{"compound": "ScTi₂In₄", "space_group": "I4/mmm", "method": "r²SCAN", "worst-axis ρ0λ [×10⁻¹⁶ Ω m²]": 24.8}
{"compound": "La₄Ni₂Al₅", "space_group": "P2/m", "method": "r²SCAN", "interband part of Im ε(ω) at a photon energy of 3 eV": 12, "interband part of Im ε(ω) at a photon energy of 5 eV": 6.3}
{"compound": "K₂In₂SnSe₆", "space_group": "C2/m", "method": "r²SCAN+rVV10", "V/N [A^3/atom]": 28.7}
{"compound": "PoBr", "space_group": "C2/m", "method": "r²SCAN+rVV10 shifted to the HSE06 gap", "theoretical excess of the optical onset over the energy gap [eV]": 0.68, "energy at which direct absorption first reaches 10 per micrometre [eV]": 2.12, "direct-transition absorption coefficient α(589 nm) [per μm]": 9.7, "ideal solar cell efficiency for a 0.5 μm thick absorber with direct absorption only [%]": 17.6}
{"compound": "La₈ZnIn₂", "space_group": "C2/m", "method": "r²SCAN", "real permittivity ε′ at 633 nm": -8.8, "imaginary part of the dielectric function at 633 nm": 25}
{"compound": "Ni₂MnS₄", "space_group": "Imma", "method": "r²SCAN", "saturation magnetization [T]": 0.32, "spin polarization at the Fermi level [%]": 92}
{"compound": "Ba₂Cu₂Se₂S", "space_group": "C2/m", "method": "r²SCAN+rVV10", "elastic constant C46 [GPa]": 2.6}
{"compound": "SrCaPtAu", "space_group": "Amm2", "method": "r²SCAN", "elastic constant C44 [GPa]": 22.6, "elastic constant C55 [GPa]": 30.4, "elastic constant C66 [GPa]": 33.7}
{"compound": "In₂Te₃", "space_group": "I4₁md", "measured": "In2Te3 (F-43m): hole mass 1.23 m_e (300 K)", "method": "r²SCAN+rVV10", "electron density-of-states effective mass [m_e]": 1.0, "CB effective density of states at 300 K [per cm³]": 2.7e+19, "splitting between the lowest and second-lowest conduction bands [eV]": 0.64, "hole effective mass [m_e]": 0.73, "m*_DOS,h [m_e]": 1.3, "effective density of states for holes at T = 300 K [per cm³]": 3.9e+19}
{"compound": "Cs₂ThPu₃O₁₂", "space_group": "R-3", "method": "r²SCAN+U", "theoretical minimum direct band gap [eV]": 1.36, "theoretical band gap in the presence of spin-orbit coupling [eV]": 1.25}
{"compound": "TaWNi₆", "space_group": "Pmm2", "method": "r²SCAN", "interband part of Im ε(ω) at a photon energy of 0.5 eV": 39, "interband part of Im ε(ω) at a photon energy of 0.75 eV": 31, "interband part of Im ε(ω) at a photon energy of 1 eV": 35, "interband part of Im ε(ω) at a photon energy of 1.25 eV": 34, "interband part of Im ε(ω) at a photon energy of 1.5 eV": 33, "interband part of Im ε(ω) at a photon energy of 2 eV": 34}
{"compound": "RbScIn₂Br₆", "space_group": "R-3", "method": "HSE06", "theoretical minimum direct band gap [eV]": 3.67, "theoretical band gap in the presence of spin-orbit coupling [eV]": 3.61}
{"compound": "Sr3Mg2Ga4", "space_group": "C2/m", "method": "r²SCAN", "absorption cross section per unit volume of a small sphere in water from 400 to 700 nm [μm²/μm³]": 19, "absorption cross section per unit volume of a small sphere in water from 700 to 1350 nm [μm²/μm³]": 6.7}
{"compound": "Mn", "space_group": "R3c", "method": "r²SCAN", "Bader volume averaged over Mn sites [Å^3]": 14.3}
{"compound": "RbTlVCl₄", "space_group": "I4mm", "method": "r²SCAN+U+rVV10", "magnetic moment per atom [μ_B/atom]": 0.00}
{"compound": "ZrTiGe", "space_group": "P-62m", "method": "r²SCAN", "Zr 4d orbital occupancy per atom": 3.2, "Zr 4d-band center vs. EF (occupied states) [eV]": -1.56, "Ti 3d orbital occupancy per atom": 2.9, "Ti 3d-band center vs. EF (occupied states) [eV]": -1.26, "Ge 4s orbital occupancy per atom": 1.3, "Ge 4s-band center vs. EF (occupied states) [eV]": -8.88}
{"compound": "Y₂Ge", "space_group": "P-62m", "method": "r²SCAN", "density of states at the Fermi level [per eV per atom]": 0.32}
{"compound": "Ag₂InAsTe₄", "space_group": "I-4", "method": "r²SCAN+rVV10", "dNN(Ag–Te) [angstrom]": 2.77, "dNN(As–Te) [angstrom]": 2.80, "dNN(In–Te) [angstrom]": 2.81}
{"compound": "Ce₄FeO₁₀", "space_group": "P2/c", "method": "r²SCAN+U", "electron density-of-states effective mass [m_e]": 2.2, "CB effective density of states at 300 K [per cm³]": 8.3e+19, "gap to the next-higher conduction band in the same spin channel [eV]": 0.29, "hole effective mass [m_e]": 3.5, "m*_DOS,h [m_e]": 9.0, "effective density of states for holes at T = 300 K [per cm³]": 6.8e+20}
{"compound": "Mn3Fe", "space_group": "Immm", "method": "r²SCAN", "absorption cross section per unit volume of a small sphere in water from 400 to 700 nm [μm²/μm³]": 12, "absorption cross section per unit volume of a small sphere in water from 700 to 1350 nm [μm²/μm³]": 3.3}
{"compound": "BaSrGa₂Ge₂", "space_group": "P6₃/mmc", "method": "r²SCAN", "magnitude of e²qQ/h at the Sr site [MHz]": 19.6, "highest Sr NQR frequency [MHz]": 3.26, "principal EFG component Vzz at the Ga site [×10²¹ V/m²]": 1.32, "Ga-site field-gradient asymmetry parameter": 0.00, "magnitude of e²qQ/h at the Ga site [MHz]": 5.44, "highest Ga NQR frequency [MHz]": 2.72}
{"compound": "Pa(PO₄)F₂", "space_group": "Pmmn", "method": "r²SCAN+rVV10", "effective mass of holes in the a direction [m_e]": 4.1, "hole mass along the b-axis [m_e]": 7.1, "c-axis hole effective mass [m_e]": 12}
{"compound": "Rb₃Ce₂YS₆", "space_group": "C2/m", "method": "r²SCAN+rVV10", "V/N [A^3/atom]": 28.7}
{"compound": "CuCo₂Fe₃(PO₄)₆", "space_group": "R3", "method": "HSE06", "theoretical minimum direct band gap [eV]": 1.77}
{"compound": "FeRh₄ZnAl₂", "space_group": "P4/mmm", "method": "r²SCAN", "interband part of Im ε(ω) at a photon energy of 3 eV": 18, "interband part of Im ε(ω) at a photon energy of 5 eV": 5.2}
{"compound": "Tl₄CaCd₃F₁₂", "space_group": "Im-3m", "method": "HSE06", "theoretical band-gap energy [eV]": 5.38}
{"compound": "C₄H₈ClLiO₂", "space_group": "P2₁2₁2₁", "method": "r²SCAN+rVV10", "Cl 3p orbital occupancy per atom": 5.8, "centre of gravity of the occupied Cl 3p states with respect to the top of the valence band [eV]": -0.89}
{"compound": "NiPdPt₂O₆", "space_group": "Cmmm", "method": "r²SCAN+U", "c-axis hole effective mass [m_e]": 0.52, "hole mass along the b-axis [m_e]": 14, "effective mass of holes in the a direction [m_e]": 30}
{"compound": "LiVCl₃", "space_group": "C2/m", "method": "r²SCAN+U", "Weiss constant θ [K]": -37}
{"compound": "Cu₂RhSe₄", "space_group": "P2/m", "method": "r²SCAN", "bulk modulus B0 [GPa]": 77}
{"compound": "SrScMg2In4", "space_group": "R-3m", "method": "r²SCAN", "CIELAB lightness L*": 82, "CIELAB a*": -3, "b* value": 2, "metric chroma C*ab": 4}
{"compound": "FrAgF3", "space_group": "I4/mcm", "method": "r²SCAN", "Ag 4d orbital occupancy per atom": 9.3, "centre of gravity of the occupied Ag 4d states with respect to the top of the valence band [eV]": -2.91, "F 2p orbital occupancy per atom": 5.7, "centre of gravity of the occupied F 2p states with respect to the top of the valence band [eV]": -3.24}